First-principles data

LAK on r2SCAN geometries predicts that an O atom (bonded to 3 Ga; 2.66 Å from the defect) at interstitial H (charge -1; as H on metal; nearest metals Ga at 1.6 Å, Ga at 2.2 Å, Ga at 3.2 Å, Ga at 3.3 Å and In at 3.4 Å) in non-crystalline In–Ga–Zn oxide with [In]:[Ga]:[Zn] = 1:4:1 (remark: such values missed their lab check; a learned potential made the glass; usually not the lowest form at this charge; includes a lasting rearrangement of the glass) has a ¹⁷O NMR quadrupolar coupling parameter C_Q of -4.26 MHz.

HSE06 on r2SCAN geometries predicts that an O atom (bonded to 1 In and 2 Ga; 3.95 Å from the defect) at an O vacancy (charge +2; the missing O was bonded to 2 In, 1 Ga and 1 Zn; nearest metals Ga at 2.2 Å, Zn at 2.4 Å, In at 2.4 Å, In at 3.0 Å and Zn at 3.4 Å) in InGaZnO4 in the amorphous phase (remark: such values missed their lab check; a learned potential made the glass) has a ¹⁷O NMR quadrupolar coupling parameter C_Q of 3.74 MHz.

HSE06 on r2SCAN geometries predicts that an O atom (bonded to 4 In; 3.79 Å from the defect) at interstitial H (charge +1; as a hydroxyl; nearest metals Ga at 2.5 Å, Ga at 2.7 Å, In at 2.7 Å, In at 2.7 Å and Ga at 2.8 Å) in amorphous In-Ga oxide (In:Ga = 1:1) (remark: such values missed their lab check; a learned potential made the glass; the sign means little, as η is near 1) has a ¹⁷O NMR quadrupolar coupling parameter C_Q of 2.88 MHz.

LAK on r2SCAN geometries predicts that an O atom (bonded to 2 In, 1 Ga and 1 Zn; to 1 In, 1 Ga and 1 Zn without the defect; 2.40 Å from the defect) at an O vacancy (charge 0; the missing O was bonded to 1 In and 3 Ga; nearest metals Ga at 1.4 Å, Ga at 1.5 Å, Ga at 2.4 Å, In at 2.4 Å and Ga at 3.2 Å) in amorphous In-Ga-Zn oxide (In:Ga:Zn = 1:3:2) (remark: such values missed their lab check; a learned potential made the glass) has a ¹⁷O NMR quadrupolar coupling parameter C_Q of 0.93 MHz.

HSE06 on r2SCAN geometries predicts that an O atom (bonded to 4 Zn; 2.08 Å from the defect) at interstitial H (charge +1; as a hydroxyl; nearest metals Zn at 2.4 Å, Zn at 2.5 Å, Zn at 2.6 Å, Zn at 2.6 Å and Zn at 2.7 Å) in amorphous In-Zn oxide (In:Zn = 1:5) (remark: such values missed their lab check; a learned potential made the glass; includes a lasting rearrangement of the glass) has a ¹⁷O NMR quadrupolar coupling parameter C_Q of 2.67 MHz.

r2SCAN with semicore states gives an O atom (bonded to 2 In and 2 Zn at 1.90 to 2.19 Å) in non-crystalline In–Ga–Zn oxide with [In]:[Ga]:[Zn] = 5:1:3 (defect-free, quenched sample 1) (remark: such values missed their lab check; a learned potential made the glass) a ¹⁷O NMR quadrupolar coupling parameter C_Q of 1.38 MHz.

LAK on r2SCAN geometries predicts that an O atom (bonded to 2 In, 1 Ga and 1 Zn; 3.24 Å from the defect) at an O vacancy holding one H (charge -1; as H on metal; the missing O was bonded to 3 In and 1 Ga; nearest metals Ga at 2.0 Å, In at 2.3 Å, In at 2.3 Å, In at 2.8 Å and Zn at 3.5 Å) in non-crystalline In–Ga–Zn oxide with [In]:[Ga]:[Zn] = 3:2:1 (remark: such values missed their lab check; a learned potential made the glass; it may ionize in a larger cell; metals trap two of the electrons, and in HSE06 such forms are almost never as stable as charge +1; includes a lasting rearrangement of the glass) has a ¹⁷O NMR quadrupolar coupling parameter C_Q of -3.62 MHz.

HSE06 on r2SCAN geometries predicts that an O atom (bonded to 3 Ga at 1.84 to 1.90 Å) in Ga2O3 in the amorphous phase (defect-free, quenched sample 3) (remark: such values missed their lab check; a learned potential made the glass) has a ¹⁷O NMR quadrupolar coupling parameter C_Q of 5.49 MHz.

r2SCAN predicts that an O atom (bonded to 2 In and 2 Zn; 3.83 Å from the defect) at an O vacancy (charge +2; the missing O was bonded to 1 In and 2 Ga; nearest metals Ga at 2.1 Å, In at 2.4 Å, Ga at 2.5 Å, Ga at 3.2 Å and Ga at 3.4 Å) in amorphous In-Ga-Zn oxide (In:Ga:Zn = 1:2:1) (remark: such values missed their lab check; a learned potential made the glass) has a ¹⁷O NMR quadrupolar coupling parameter C_Q of -2.21 MHz and an electric field gradient asymmetry parameter of 0.84.

r2SCAN predicts that an O atom (bonded to 2 In and 1 Ga at 1.81 to 2.18 Å) in amorphous indium gallium oxide with an atomic In:Ga ratio of 1:2 (defect-free, quenched sample 2) (remark: such values missed their lab check; a learned potential made the glass) has a ¹⁷O NMR quadrupolar coupling parameter C_Q of 5.08 MHz and an electric field gradient asymmetry parameter of 0.16.

r2SCAN gives an O atom (bonded to 2 In and 2 Zn at 2.10 to 2.24 Å) in non-crystalline In–Ga–Zn oxide with [In]:[Ga]:[Zn] = 5:1:6 (defect-free, quenched sample 2) (remark: such values missed their lab check; a learned potential made the glass) a ¹⁷O NMR quadrupolar coupling parameter C_Q of 2.03 MHz and an electric field gradient asymmetry parameter of 0.34.

r2SCAN predicts that an O atom (bonded to 1 Ga and 2 Zn; 2.85 Å from the defect) at an O vacancy holding two H (charge +2; as one H on metal and a hydroxyl; the missing O was bonded to 1 In and 3 Zn; nearest metals Zn at 2.0 Å, Zn at 2.0 Å, In at 2.1 Å, Zn at 2.4 Å and Zn at 3.6 Å) in non-crystalline In–Ga–Zn oxide with [In]:[Ga]:[Zn] = 1:1:2 (remark: such values missed their lab check; a learned potential made the glass) has a ¹⁷O NMR quadrupolar coupling parameter C_Q of 5.39 MHz and an electric field gradient asymmetry parameter of 0.33.